1. Bi2O2Se (No. 139), (101) surface plane, 7.5 Å slab: DFT-PBE electron affinity 3.04 eV
2. CrOBr (No. 59), 2D slab, 2L: DFT (LDA) electron affinity 5.11 eV